Calculations on MgWO<sub>3</sub>(TeO<sub>3</sub>) [R3] with r²SCAN+rVV10 yield a pressure derivative of the band gap of -43.8 meV/GPa, a calculated slope of E<sub>g</sub> versus the natural logarithm of volume of 1.90 eV, a calculated hydrostatic deformation potential of the lowest direct gap (dE/d ln V) of 2.73 eV and an inverse volume compressibility of 43.3 GPa.

With HSE06, we obtain for C<sub>15</sub>H<sub>13</sub>NO<sub>5</sub>S [P-1] a calculated minimum direct energy gap of 2.47 eV and a bandgap calculated with spin–orbit coupling (SOC) of 2.35 eV.

With r²SCAN+rVV10, we obtain for SrGeS<sub>3</sub> [C2/m] an E<sub>form</sub> of -1.24 eV atom⁻¹.

Calculations on SrCuAlSe<sub>3</sub> [P2<sub>1</sub>/m] with r2SCAN yield a r²SCAN bandgap excluding SOC of 1.17 eV.

With r²SCAN+SOC, we obtain for YAgTeS [P2<sub>1</sub>] a band gap E<sub>g</sub> including spin-orbit coupling (r2SCAN) of 1.01 eV.

With r2SCAN, we obtain for Er2ZnS4 [Pnma] a bulk modulus B of 74 GPa.

Calculations on BaGa2Te2S2 [Cccm] with r²SCAN+rVV10 yield a number of 5p electrons per barium atom in filled states of 6.0, an occupied Ba 5p band centre relative to the VBM of -12.74 eV, a number of 4s electrons per gallium atom in filled states of 1.0, an occupied Ga 4s band centre relative to the VBM of -6.79 eV, a number of 4p electrons per gallium atom in filled states of 1.8 and a number of 5s electrons per tellurium atom in filled states of 1.7.

With r²SCAN+rVV10, we obtain for LiTl<sub>3</sub>Ga<sub>2</sub>I<sub>6</sub> [C2/m] a number of 6s electrons per thallium atom in filled states of 2.0, an occupied Tl 6s band centre relative to the VBM of -4.55 eV, a number of 6p electrons per thallium atom in filled states of 1.0, a number of 4s electrons per gallium atom in filled states of 1.9, an occupied Ga 4s band centre relative to the VBM of -3.48 eV and a number of 4p electrons per gallium atom in filled states of 1.1.

Calculations on CaAuGa [Pnma] with r2SCAN yield an unscreened intraband plasma energy of 4.10 eV, a lowest unscreened intraband plasma energy over electric-field directions of 3.23 eV, an energy of the lowest-lying plasmon of 12.42 eV, a total solar absorptance of an opaque surface of 39 %, a visible light transmission (VLT) through a 10 nm film of 26 % and a hyperbolic window width of 0.00 eV.

With r2SCAN, we obtain for SmCuPb [P6<sub>3</sub>mc] a closest Cu–Pb contact distance of 2.76 angstrom and a closest Sm–Cu contact distance of 2.98 angstrom.

With r2SCAN, we obtain for ZrAgZnIn [Pmmm] an unscreened intraband plasma energy of 4.70 eV, a lowest unscreened intraband plasma energy over electric-field directions of 4.39 eV, an energy of the lowest-lying plasmon of 12.89 eV, a total solar absorptance of an opaque surface of 47 %, a visible light transmission (VLT) through a 10 nm film of 34 % and a hyperbolic window width of 0.00 eV.

With r2SCAN, we obtain for ScAlCO [R-3m] a second-order elastic constant C<sub>11</sub> of 373 GPa, a second-order elastic constant C<sub>12</sub> of 82.5 GPa, a second-order elastic constant C<sub>13</sub> of 106 GPa, a second-order elastic constant C<sub>33</sub> of 330 GPa, a second-order elastic constant C<sub>44</sub> of 123 GPa and a second-order elastic constant C<sub>14</sub> of -2.2 GPa.

Calculations on Y<sub>2</sub>MgRu<sub>2</sub> [C2/c] with r2SCAN yield a zz component of the Y electric-field-gradient tensor in its principal axis system of 5.36 ×10²¹ V/m², an yttrium electric field gradient (EFG) asymmetry parameter of 0.54, a zz component of the Mg electric-field-gradient tensor in its principal axis system of -2.00 ×10²¹ V/m², a magnesium electric field gradient (EFG) asymmetry parameter of 0.41, an absolute value of eQV_zz/h at the magnesium nucleus of 9.64 MHz and a highest nuclear quadrupole resonance frequency of magnesium of 2.81 MHz.

With r2SCAN, we obtain for Rh<sub>6</sub>Al<sub>2</sub>B [Fm-3m] a real part of the dielectric function at 633 nm of -1.3 and an imaginary part of the relative permittivity at 633 nm of 33.

Calculations on Li<sub>3</sub>Fe<sub>2</sub>Cl<sub>8</sub> [C2/m] with r²SCAN+U yield a net magnetic moment μ of 0.69 μB per atom.

With r2SCAN, we obtain for Na<sub>2</sub>Lu<sub>2</sub>B<sub>2</sub>TeO<sub>10</sub> [P2<sub>1</sub>/c] a ⟨q<sub>Bader</sub>⟩(Na) of 0.89 e, a ⟨q<sub>Bader</sub>⟩(Lu) of 2.27 e, a ⟨q<sub>Bader</sub>⟩(B) of 2.41 e, a ⟨q<sub>Bader</sub>⟩(Te) of 3.43 e and a ⟨q<sub>Bader</sub>⟩(O) of -1.46 e.

Calculations on Ba<sub>2</sub>AgZrS<sub>5</sub> [Cmc2<sub>1</sub>] with r²SCAN+rVV10 yield a number of 4d electrons per silver atom in filled states of 9.6, an occupied Ag 4d band centre relative to E<sub>F</sub> of -3.85 eV, a number of 5p electrons per barium atom in filled states of 6.0, an occupied Ba 5p band centre relative to E<sub>F</sub> of -12.09 eV, a number of 4d electrons per zirconium atom in filled states of 2.5 and a number of 3p electrons per sulfur atom in filled states of 5.0.

With r2SCAN, we obtain for Sr<sub>4</sub>Au<sub>2</sub>N [I4/mmm] an imaginary part of the dielectric constant due to interband transitions at 0.5 eV of 22, an imaginary part of the dielectric constant due to interband transitions at 0.75 eV of 14, an imaginary part of the dielectric constant due to interband transitions at 1 eV of 22, an imaginary part of the dielectric constant due to interband transitions at 1.25 eV of 21, an imaginary part of the dielectric constant due to interband transitions at 1.5 eV of 8.7 and an imaginary part of the dielectric constant due to interband transitions at 2 eV of 5.7.

Calculations on Ta<sub>4</sub>CoRh [P4/mcc] with r2SCAN yield an imaginary part of the dielectric constant due to interband transitions at 0.5 eV of 102, an imaginary part of the dielectric constant due to interband transitions at 0.75 eV of 74, an imaginary part of the dielectric constant due to interband transitions at 1 eV of 50, an imaginary part of the dielectric constant due to interband transitions at 1.25 eV of 44, an imaginary part of the dielectric constant due to interband transitions at 1.5 eV of 43 and an imaginary part of the dielectric constant due to interband transitions at 2 eV of 27.

Calculations on YTe [P-6m2] with r²SCAN+rVV10 yield a number of 4d electrons per yttrium atom in filled states of 2.2, a number of 5s electrons per tellurium atom in filled states of 1.6, an occupied Te 5s band centre relative to E<sub>F</sub> of -12.18 eV, a number of 5p electrons per tellurium atom in filled states of 4.5 and an occupied Te 5p band centre relative to E<sub>F</sub> of -3.82 eV.

Calculations on Cu<sub>12</sub>Au<sub>3</sub>Ga [P4/mmm] with r2SCAN yield a density of states at the Fermi level of 0.29 per eV per atom.

With r²SCAN+rVV10 shifted to the HSE06 gap, we obtain for VPS4 [C2/m] a long-wavelength refractive index of 3.87, a high-frequency relative permittivity of 15.0, a n at 589 nm of 3.67, a birefringence in the long-wavelength limit of 1.775, a birefringence at 589 nm of 2.082 and a direct absorption onset at α = 1 μm⁻¹ of 0.89 eV.

With HSE06, we obtain for Cs<sub>2</sub>RbF<sub>3</sub> [Immm] a calculated minimum direct energy gap of 7.32 eV and a bandgap calculated with spin–orbit coupling (SOC) of 7.26 eV.

With r²SCAN+rVV10, we obtain for Fr<sub>2</sub>KH<sub>3</sub> [Immm] a zz component of the Fr electric-field-gradient tensor in its principal axis system of 10.4 ×10²¹ V/m², a francium electric field gradient (EFG) asymmetry parameter of 0.35, a zz component of the K electric-field-gradient tensor in its principal axis system of -1.75 ×10²¹ V/m², a potassium electric field gradient (EFG) asymmetry parameter of 0.87, an absolute value of eQV_zz/h at the potassium nucleus of 2.55 MHz and a highest nuclear quadrupole resonance frequency of potassium of 1.43 MHz.

Calculations on VMn<sub>2</sub>As<sub>4</sub> [C2/m] with r2SCAN yield a ⟨q<sub>Bader</sub>⟩(V) of 1.17 e, a ⟨q<sub>Bader</sub>⟩(Mn) of 0.78 e and a ⟨q<sub>Bader</sub>⟩(As) of -0.68 e.

With r²SCAN+rVV10, we obtain for Cs2Mn3Se4 [Ibam] a ⟨q<sub>Bader</sub>⟩(Cs) of 0.79 e, a ⟨q<sub>Bader</sub>⟩(Mn) of 1.04 e and a ⟨q<sub>Bader</sub>⟩(Se) of -1.18 e.

With r2SCAN, we obtain for CoNiIr [Imm2] a magnetic polarization J of 1.10 T and a spin polarization at the Fermi level of -30 %.

With r²SCAN+rVV10, we obtain for Cs<sub>5</sub>GaBr<sub>6</sub> [C2/m] an E above hull of 103 meV per atom, an atomisation energy per atom of 3.06 eV atom⁻¹ and a calculated density of 3.83 g cm⁻³.

With r2SCAN, we obtain for Mg<sub>2</sub>Cu<sub>3</sub>Ge<sub>2</sub> [C2/m] an unscreened intraband plasma energy of 5.48 eV, a lowest unscreened intraband plasma energy over electric-field directions of 4.74 eV, an energy of the lowest-lying plasmon of 15.56 eV, a plasmonic figure of merit −ε′/ε″ at 633 nm of 0.35, a total solar absorptance of an opaque surface of 36 % and a visible light transmission (VLT) through a 10 nm film of 22 %.

Calculations on Y<sub>10</sub>Sn<sub>3</sub>Sb<sub>3</sub> [P-62m] with r2SCAN yield a Fermi-level DOS projected onto Y 4d orbitals (per eV per Y atom) of 0.92, a Fermi-level DOS projected onto Sn 5s orbitals (per eV per Sn atom) of 0.005, a Fermi-level DOS projected onto Sn 5p orbitals (per eV per Sn atom) of 0.085, a Fermi-level DOS projected onto Sb 5s orbitals (per eV per Sb atom) of 0.006 and a Fermi-level DOS projected onto Sb 5p orbitals (per eV per Sb atom) of 0.062.

Calculations on SrLaCuSe<sub>3</sub> [Pnma] with r²SCAN+rVV10 yield an occupied Se 4p band centre relative to the VBM of -2.74 eV.

Calculations on L12 TiPd<sub>3</sub> with r2SCAN yield a wavelength of the reflectance dip of 470 nm and a R at the reflectance dip of 54 %.